Simulation summary

## wurtzite GaN (P63mc), Ir on Ga's site, net spin 1 μB at charge +1 and 2 μB at charge 0
DFT-HSE06 results
remark: from an extrapolated curve; such barriers missed their lab check, and real ones can be far lower
classical capture barrier from the configuration-coordinate curves (electron capture at charge +1): 0.21 eV
classical capture barrier from the configuration-coordinate curves (hole capture at charge 0): 0.75 eV

## the gas-phase reaction GeMe(OH)3 → Ge(OH)3 + Me
ωB97M(2)//PBE0-D3(BJ) results
bond dissociation enthalpy at 298 K: 349.3 kJ/mol

## NbOI2-type monolayer NbOI2, εxx = εyy = -2%, geometry optimized from a polar structure
DFT-r2SCAN results
remark: not checked against measurements; it has no polar well
valence band maximum relative to the vacuum above: -5.486 eV
conduction band minimum relative to the vacuum above: -4.492 eV

## monoclinic ZrO2 (P21/c), Ru on Zr's site, net spin 1 μB at charge -3 and 0 μB at charge -4, in a metastable form at charge -3
DFT-HSE06 results
remark: one charge is never the lowest (negative U); a lower electronic state was found; the carrier changes its orbital on the way; one vibration describes it poorly; such barriers missed their lab check, and real ones can be far lower
classical capture barrier from the configuration-coordinate curves (electron capture at charge -3): 0.37 eV
Marcus capture barrier (electron capture at charge -3): 0.16 eV

## Pd-Al compound PdAl2 (Fm-3m), orientation-averaged, single crystal, diffuse surface scattering (p = 0)
r2SCAN + SOC + a Boltzmann size-effect model results
remark: not checked against measurements; its bulk resistivity comes from a calculation that missed its lab check
thin-film resistivity at 295 K (5 nm thick): 13.8 μΩ cm
thin-film resistivity at 295 K (10 nm thick): 10.2 μΩ cm
thin-film resistivity at 295 K (20 nm thick): 8.23 μΩ cm
thin-film resistivity at 295 K (50 nm thick): 7.06 μΩ cm

## Bi substituting for S in free-standing monolayer 1T-SnS2
DFT-HSE06 results
remark: not checked against measurements
formation energy when neutral (from solid Bi and α-S): 2.35 eV

## N on O's site in amorphous In-Ga oxide (In:Ga = 1:5), at an O site originally bonded to Ga at 1.89 Å, Ga at 1.93 Å, Ga at 2.06 Å, Ga at 2.28 Å
DFT-HSE06 results
remark: a learned potential made the glass; not checked against measurements, and a related check on crystals missed; a single hole may be bound too weakly; one site in one model; includes a lasting rearrangement of the glass
effective correlation energy U: 0.12 eV

## SiH4 adsorbed on bare Ge(100), with buckled dimers (p(2×2)), coverage 0.78 per nm², intact
rev-vdW-DF2//r2SCAN+rVV10 results
remark: the same calculation in r2SCAN+rVV10 missed its lab check
adsorption energy (negative if bound): -0.28 eV